crystal, functional, remark, result
BN(0001) [P63/mmc] grown on CdTe(110) [F-43m], r2SCAN+rVV10, -, W_sep 0.209 J/m2; closest atomic contact across the interface 3.57 angstrom; interface dipole potential step ΔV -0.163 eV
"P63/mmc MoSe2(0001) on Fm-3m LiI(111), fit 2", r2SCAN+rVV10, -, W_sep 0.297 J/m2; closest atomic contact across the interface 2.81 angstrom; interface dipole potential step ΔV -0.0494 eV
P4/nmm ZrSiSe(001) on R-3m BaTiF6(10-10), r2SCAN+rVV10, this method failed a lab check: work of separation, W_sep 0.242 J/m2
MgAl2Se4(0001) [R-3m] grown on La2Pd2O5(100) [P42/m], r2SCAN+rVV10, -, W_sep 0.327 J/m2; closest atomic contact across the interface 3.00 angstrom; interface dipole potential step ΔV -0.0188 eV
NaAlF4(010) [Cmcm] grown on Sb2Te2Se(0001) [R-3m], r2SCAN+rVV10, -, W_sep 0.213 J/m2; closest atomic contact across the interface 3.25 angstrom; interface dipole potential step ΔV -0.141 eV
Fm-3m Cu(111) on Pnma Ca3SiO(100), r2SCAN+rVV10, this method failed a lab check: work of separation, W_sep 1.30 J/m2
Pnma SrNbO3(100) on Pnma LaLuO3(100), r2SCAN+rVV10, this method failed a lab check: work of separation, W_sep 2.85 J/m2
MgF2(100) [P42/mnm] grown on AlGaAs2(001) [P-4m2] [zincblende (100)], r2SCAN+rVV10, -, W_sep 0.205 J/m2; closest atomic contact across the interface 2.30 angstrom; interface dipole potential step ΔV -0.165 eV
"Ti2InN(0001) [P63/mmc] grown on SrIn2P2(0001) [P63/mmc], lattice match 2", r2SCAN+rVV10, this method failed a lab check: work of separation, W_sep 2.96 J/m2
Pbam PbZrO3(100) on Pm-3m SrTiO3(100), r2SCAN+rVV10, -, W_sep 1.01 J/m2; closest atomic contact across the interface 1.96 angstrom; interface dipole potential step ΔV -0.477 eV
"In(101) [I4/mmm] grown on TaB(001) [Cmcm], lattice match 3", r2SCAN+rVV10, -, W_sep 2.53 J/m2; closest atomic contact across the interface 2.40 angstrom; contact potential difference Φ(In) − Φ(TaB) 0.321 eV
"NiGe(101) [Pnma] grown on Cu(100) [Fm-3m], lattice match 4", r2SCAN+rVV10, -, W_sep 2.81 J/m2; closest atomic contact across the interface 2.26 angstrom; contact potential difference Φ(NiGe) − Φ(Cu) 0.282 eV